We ran LDA on Ta3V2Ni (No. 65) (remark: doubtful: it includes the strain energy of another functional's geometry) and found that its mixing enthalpy with respect to Cmmm V5Ni and Cmmm Ta5Ni is -8.898 meV/atom.